Calculated properties

scalar-relativistic CCSD(T) predicts that the Kr + Sr system (two neutral atoms in free space) (lowest electronic state found, relative to the separate atoms) (remark: not checked against measurements) has an interaction energy at a separation of 0.3 Å of 8706.0 eV, an interaction energy at a separation of 0.35 Å of 5876.4 eV, an interaction energy at a separation of 0.4 Å of 4072.4 eV, an interaction energy at a separation of 0.45 Å of 2945.7 eV, an interaction energy at a separation of 0.5 Å of 2199.4 eV and an interaction energy at a separation of 0.6 Å of 1181.4 eV.
scalar-relativistic CCSD(T) predicts that the Xe + Pb system (two neutral atoms in free space) (lowest electronic state found, relative to the separate atoms) (remark: not checked against measurements; lacks spin-orbit coupling, which matters here) has an interaction energy at a separation of 1.2 Å of 172.3 eV, an interaction energy at a separation of 1.3 Å of 117.1 eV, an interaction energy at a separation of 1.4 Å of 81.09 eV, an interaction energy at a separation of 1.5 Å of 56.92 eV, an interaction energy at a separation of 1.6 Å of 40.32 eV and an interaction energy at a separation of 1.8 Å of 20.51 eV.
scalar-relativistic CCSD(T) predicts that the O + In system (two neutral atoms in free space) (lowest electronic state found, relative to the separate atoms) (remark: not checked against measurements) has an interaction energy at a separation of 0.2 Å of 7387.1 eV, an interaction energy at a separation of 0.25 Å of 4567.1 eV, an interaction energy at a separation of 0.3 Å of 2987.1 eV, an interaction energy at a separation of 0.35 Å of 2061.6 eV, an interaction energy at a separation of 0.4 Å of 1483.9 eV and an interaction energy at a separation of 0.45 Å of 1088.3 eV.
scalar-relativistic ωB97M-V predicts that an isolated pair of neutral Mg and Pd atoms (lowest electronic state found, relative to the separate atoms) (remark: not checked against measurements) has an interaction energy at a separation of 1.1 Å of 59.78 eV, an interaction energy at a separation of 1.2 Å of 37.50 eV, an interaction energy at a separation of 1.3 Å of 23.42 eV, an interaction energy at a separation of 1.4 Å of 14.52 eV, an interaction energy at a separation of 1.5 Å of 8.832 eV and an interaction energy at a separation of 1.6 Å of 5.154 eV.
scalar-relativistic CCSD(T) gives the Al + Zn system (two neutral atoms in free space) (lowest electronic state found, relative to the separate atoms) (remark: not checked against measurements) an interaction energy at a separation of 0.5 Å of 769.7 eV, an interaction energy at a separation of 0.6 Å of 450.2 eV, an interaction energy at a separation of 0.7 Å of 270.6 eV, an interaction energy at a separation of 0.8 Å of 158.8 eV, an interaction energy at a separation of 0.9 Å of 95.56 eV and an interaction energy at a separation of 1 Å of 59.89 eV.
scalar-relativistic ωB97M-V gives the Te + Ir system (two neutral atoms in free space) (lowest electronic state found, relative to the separate atoms) (remark: not checked against measurements) an interaction energy at a separation of 0.4 Å of 8605.0 eV, an interaction energy at a separation of 0.45 Å of 5982.9 eV, an interaction energy at a separation of 0.5 Å of 4305.9 eV, an interaction energy at a separation of 0.6 Å of 2393.8 eV, an interaction energy at a separation of 0.7 Å of 1379.4 eV and an interaction energy at a separation of 0.8 Å of 817.7 eV.
scalar-relativistic PBE0 gives the Ni + Sn system (two neutral atoms in free space) (lowest electronic state found, relative to the separate atoms) (remark: not checked against measurements) an interaction energy at a separation of 0.7 Å of 643.2 eV, an interaction energy at a separation of 0.8 Å of 393.6 eV, an interaction energy at a separation of 0.9 Å of 247.8 eV, an interaction energy at a separation of 1 Å of 157.0 eV, an interaction energy at a separation of 1.1 Å of 98.08 eV and an interaction energy at a separation of 1.2 Å of 61.11 eV.
scalar-relativistic PBE0 predicts that an isolated pair of neutral Mg atoms (lowest electronic state found, relative to the separate atoms) (remark: not checked against measurements) has an interaction energy at a separation of 0.8 Å of 98.13 eV, an interaction energy at a separation of 0.9 Å of 61.69 eV, an interaction energy at a separation of 1 Å of 40.72 eV, an interaction energy at a separation of 1.1 Å of 28.32 eV, an interaction energy at a separation of 1.2 Å of 20.70 eV and an interaction energy at a separation of 1.3 Å of 15.78 eV.
scalar-relativistic r2SCAN predicts that the In + Hg system (two neutral atoms in free space) (lowest electronic state found, relative to the separate atoms) (remark: not checked against measurements) has an interaction energy at a separation of 0.4 Å of 8563.3 eV, an interaction energy at a separation of 0.45 Å of 5977.6 eV, an interaction energy at a separation of 0.5 Å of 4318.8 eV, an interaction energy at a separation of 0.6 Å of 2418.1 eV, an interaction energy at a separation of 0.7 Å of 1400.0 eV and an interaction energy at a separation of 0.8 Å of 833.2 eV.
scalar-relativistic MP2 predicts that the Co + Mo system (two neutral atoms in free space) (lowest electronic state found, relative to the separate atoms) (remark: not checked against measurements) has an interaction energy at a separation of 0.3 Å of 7399.2 eV, an interaction energy at a separation of 0.35 Å of 4949.3 eV, an interaction energy at a separation of 0.4 Å of 3447.8 eV, an interaction energy at a separation of 0.45 Å of 2458.1 eV, an interaction energy at a separation of 0.5 Å of 1796.3 eV and an interaction energy at a separation of 0.6 Å of 996.3 eV.
scalar-relativistic PBE0 predicts that the Cl + Ge system (two neutral atoms in free space) (lowest electronic state found, relative to the separate atoms) (remark: not checked against measurements) has an interaction energy at a separation of 0.5 Å of 1067.9 eV, an interaction energy at a separation of 0.6 Å of 582.0 eV, an interaction energy at a separation of 0.7 Å of 334.0 eV, an interaction energy at a separation of 0.8 Å of 205.4 eV, an interaction energy at a separation of 0.9 Å of 132.7 eV and an interaction energy at a separation of 1 Å of 87.33 eV.
scalar-relativistic LDA gives the Mn + Ag system (two neutral atoms in free space) (lowest electronic state found, relative to the separate atoms) (remark: not checked against measurements) an interaction energy at a separation of 1.2 Å of 51.25 eV, an interaction energy at a separation of 1.3 Å of 33.18 eV, an interaction energy at a separation of 1.4 Å of 21.05 eV, an interaction energy at a separation of 1.5 Å of 13.28 eV, an interaction energy at a separation of 1.6 Å of 7.979 eV and an interaction energy at a separation of 1.8 Å of 2.020 eV.